{"compound": "orthorhombic In2AlAs3", "space_group": "C2221", "method": "DD-RSH-CAM with spin-orbit coupling", "computed band gap Eg [eV]": 1.24}
{"compound": "NaSbO3", "space_group": "Fd-3m", "method": "r2SCAN", "mass per unit volume [g/cc]": 4.74, "cohesive energy Ec [eV atom⁻¹]": 4.18, "experiment": "NaSbO3 (R-3): density = 4.8 g/cm³ (powder, commercial grade, about 95% pure)"}
{"compound": "orthorhombic AuHg2", "space_group": "Cmcm", "method": "r²SCAN+D4", "mass per unit volume [g/cc]": 15.26, "decomposition energy (negative if stable) [meV per atom]": 63, "density of states at the Fermi level [per eV per atom]": 0.29}
{"compound": "Cu8Al", "space_group": "P-31m", "method": "r2SCAN", "mass per unit volume [g/cc]": 8.38, "decomposition energy (negative if stable) [meV per atom]": 50, "cohesive energy Ec [eV atom⁻¹]": 3.90, "density of states at the Fermi level [per eV per atom]": 0.30}
{"compound": "orthorhombic Cs2RbAl2AsSe3", "space_group": "Pnma", "method": "r²SCAN+rVV10", "rigidity modulus [GPa]": 12, "Young's modulus [GPa]": 31}
{"compound": "Ge2WN4", "space_group": "P63/mmc", "method": "HSE06", "computed band gap Eg [eV]": 1.52}
{"compound": "rhombohedral KAsTe", "space_group": "R-3m", "method": "r2SCAN", "volume [Å3/atom]": 37.7}
{"compound": "hexagonal BiSc8Te7", "space_group": "P-6m2", "system": "ISPIN = 1", "method": "r²SCAN+rVV10", "volume [Å3/atom]": 25.7}
{"compound": "Pt2GaGe2", "space_group": "P63/mmc", "method": "r2SCAN", "volume [Å3/atom]": 17.6}
{"compound": "triclinic La3Ga5O12", "space_group": "P1", "method": "r2SCAN", "mass per unit volume [g/cc]": 6.54, "cohesive energy Ec [eV atom⁻¹]": 5.65}
{"compound": "rhombohedral RaAcS2(10-17)", "space_group": "R-3m", "method": "r2SCAN", "E_vac − EF [eV]": 2.20}
{"compound": "ScHf4Mo4Sn3B12", "space_group": "P-3m1", "method": "PBEsol", "enthalpy of formation [eV atom⁻¹]": -0.70}
{"compound": "C14 MgCo2", "system": "H interstitial", "method": "r2SCAN", "remark": "in a cell of 12 atoms", "E_bind (single H interstitial) [eV]": -0.06, "relaxation volume Ω_rel of an interstitial hydrogen atom [Å3]": 4.6}
{"compound": "triclinic AsTeS2", "space_group": "P1", "system": "Ge atom occupying an As lattice site", "method": "the study of a defect (r²SCAN+rVV10, along one configuration coordinate)", "defect electron-phonon coupling strength (Huang-Rhys S)": 20.5, "room-temperature linewidth of the acceptor emission band [eV]": 0.38}
{"compound": "hexagonal BaHf2N3", "space_group": "P63/mmc", "method": "r2SCAN", "total magnetic moment per atom [μB/atom]": 0.00}
{"compound": "cubic HfAu7", "space_group": "Fm-3m", "method": "r2SCAN", "volume [Å3/atom]": 18.0}
{"compound": "Pd4AgHg3", "space_group": "P4/mmm", "method": "r2SCAN", "remark": "−0.92 eV on another face", "Ead of S using r²SCAN [eV]": -0.72}
{"compound": "trigonal BaMg3(PO4)2(SO4)", "space_group": "P-3", "method": "r²SCAN+rVV10", "enthalpy of formation [eV atom⁻¹]": -2.70}
{"compound": "tetragonal Mg2FeIr2", "space_group": "I4/mmm", "method": "r2SCAN", "total magnetic moment per atom [μB/atom]": 0.00}
{"compound": "tetragonal SrLaAlVO6", "space_group": "I-4", "method": "HSE06", "total magnetic moment per atom [μB/atom]": 0.00}
{"compound": "ThSi", "space_group": "Cmcm", "system": "(010) surface", "method": "r2SCAN", "specific surface energy [J/m²]": 1.22}
{"compound": "β′-YMg7", "method": "r2SCAN", "mass per unit volume [g/cc]": 2.24, "decomposition energy (negative if stable) [meV per atom]": 40, "cohesive energy Ec [eV atom⁻¹]": 2.03, "density of states at the Fermi level [per eV per atom]": 0.60}
{"compound": "tetragonal ordered Cd0.8Zn0.2Te", "space_group": "I-4", "method": "r2SCAN", "ε∞ (r2SCAN)": 7.58}
{"compound": "monoclinic Mg2HgSe3(101)", "space_group": "Cc", "method": "r²SCAN+rVV10", "specific surface energy [J/m²]": 0.52}
{"compound": "orthorhombic GaOF", "space_group": "Pnma", "method": "r²SCAN+rVV10", "volume [Å3/atom]": 11.2}
{"compound": "rhombohedral KTiO(OH)3", "space_group": "R-3", "method": "r²SCAN+rVV10", "energy gain on self-trapping of an excess electron [eV]": 1.52, "self-trapped electron level depth [eV]": 3.24}
{"compound": "hexagonal Sc4AlN2Cl", "space_group": "P63/mmc", "method": "r2SCAN", "enthalpy of formation [eV atom⁻¹]": -1.54}
{"compound": "monoclinic Pt2FeGa", "space_group": "P21", "method": "r2SCAN", "rigidity modulus [GPa]": 47, "Young's modulus [GPa]": 130}
{"compound": "orthorhombic Zn(OH)F", "space_group": "Pnma", "method": "r²SCAN+rVV10", "bulk modulus [GPa]": 85}
{"compound": "triclinic Ca3BeV12O32", "space_group": "P1", "method": "HSE06", "computed band gap Eg [eV]": 2.41}
{"compound": "CrSn6Ge6Te13", "space_group": "P1", "method": "r2SCAN", "volume [Å3/atom]": 30.9}
{"compound": "monoclinic Gd2MoO6", "method": "HSE06, on the structure from r²SCAN", "clamped-ion dielectric permittivity ε(∞)": 4.21}